We ran HSE06 + transition-state theory with r2SCAN prefactors on a-InGaZnO4:H_i (168-atom cell, configuration 3) (remark: a learned potential made the glass; the activation energy is too high, to judge by measurements) and found that its E_a(D) of the defect (q = +1, 100–400 °C) is 1.56 eV and its base-10 logarithm of the diffusivity prefactor D_0 in cm²/s in the +1 charge state, 100–400 °C is -1.3.